Simulation summary

Crystal, Symmetry, Method, Magnetic moment per atom [μB per atom]
AgScS2, "P3_121, trigonal", r2SCAN, 0.00
YZrH6, "Pm-3, cubic", r2SCAN, 0.00